Simulation summary

LiCaBO3 [P-1] by diffusion Monte Carlo on cohesion (with LDA's fixed nodes) => cohesive energy by diffusion Monte Carlo 5.85 eV per atom
PNH<sub>3</sub>I<sub>3</sub> [P1, no. 1] by optB86b-vdW => calculated least direct gap 1.85 eV
LiGeI3 [R3m] by r2SCAN+D4 => net magnetic moment 0.00 μB/atom
LaOsPH [P4/nmm, no. 129] by DFT (r2SCAN) => formation energy -0.93 eV/atom